Simulation summary

According to DFT-HSE06, the Hf2ScSi2 (100) surface (space group P4/mbm) (14.0 Å film) has a density of states N(E) averaged over approximately E_F ± 0.2 eV of 0.723 states/eV per atom.